Calculated properties

LDA gives a two-dimensional (2D) nanosheet of BVCGe (No. 160) (2L) a N(E) within ~0.2 eV of E$_{F}$ of 0.499 states/eV per atom.